{"formula": "lithium azide (LiN3)", "case": "(010) face, 8.2 Å film", "xc": "r2SCAN+rVV10", "electron affinity [eV]": 1.74}
{"formula": "(001)-oriented La2 N2 Pt1 surface", "sg": "I4/mmm", "case": "12.6 Å film", "xc": "HSE", "electron affinity [eV]": 2.51}
{"formula": "(100)-oriented Al2 B1 Ga1 N4 surface", "sg": "I-4", "case": "4.2 Å film", "xc": "r²SCAN", "electron affinity [eV]": 3.61}
{"formula": "ordered MoSSe0.5Te0.5", "sg": "C2/m", "case": "atomically thin sheet, 3 layers", "xc": "HSE06+D3", "remark": "doubtful", "electron affinity [eV]": 3.61}